Calculated properties

Task: estimate the LAK result for Zr2Rh2InGa (space group Amm2) (remark: doubtful: it includes the strain energy of another functional's geometry).
Answer: ΔH_mix relative to ZrRhGa (P-6m2) and ZrRhIn (P-6m2) 25.26 meV/atom